First-principles data

| formula | space group | system | method | result |
|---|---|---|---|---|
| MoW3S7Te | P3m1 | - | rVV10 | E_f -0.77 eV per atom |
| CH3N3O2Se | P-1 | same cell size and shape as CH3N3O2S | HISS | calculated smallest valence-to-conduction band gap at the same k-point 5.869 eV |